First-principles data

formula & method & remark & n-type barrier height [eV] & p-type barrier height [eV] \\
\hline
Ag(111)/Ag2ZnSnS4(001) interface & r2SCAN+rVV10 with HSE06 band edges & this method failed a lab check: a barrier's change between two metals on one substrate & 0.246 & 1.08 \\
Zr contact on GaSb(110) & r2SCAN with HSE06 band edges & this method failed a lab check: a barrier's change between two contacts on one III–V crystal; this method failed a lab check: a barrier's change between two nitrides or other such compounds on Si or Ge & 0.400 & 0.138 \\
Im-3m Ta(110) on P63mc InN(0001)A, fit 2 & r2SCAN+rVV10 with HSE06 band edges & this method failed a lab check: a barrier's change between two metals on one substrate & -0.363 & 1.05 \\
Cu(100)/SrSnO3(010) interface & r2SCAN+rVV10 with HSE06 band edges & this method failed a lab check: a barrier's change between two metals on one substrate & 0.707 & 2.87 \\